We ran r2SCAN meta-GGA on MoTi3N4 in #47 and found that its density of states within about 0.2 eV of the Fermi energy is 0.495 states/eV per atom. We ran r2SCAN meta-GGA on RuRh2Pt in #119 (ε_[001] = +1.5%, uniaxial) and found that its density of states within about 0.2 eV of the Fermi energy is 1.167 states/eV per atom, its avg. Fermi velocity vF is 4.628 10⁵ m/s, its elastic strain energy is 3.071 meV atom⁻¹ and its stress along the uniaxial loading direction (positive for tension) is 4.832 GPa. When ZrInAl2 in #119 is calculated with HSE06 hybrid DFT, the density of states within about 0.2 eV of the Fermi energy is 0.276 states/eV per atom, the avg. Fermi velocity vF is 7.632 10⁵ m/s, the G_VRH is 78.37 GPa, the Young's modulus (Voigt–Reuss–Hill average) is 186.7 GPa, the single-crystal elastic constant C11 is 180.2 GPa and the single-crystal elastic constant C12 is 83.92 GPa. We ran r²SCAN+SOC on Ti5WIn2 in I4/mmm and found that its density of states within about 0.2 eV of the Fermi energy is 1.069 states/eV per atom.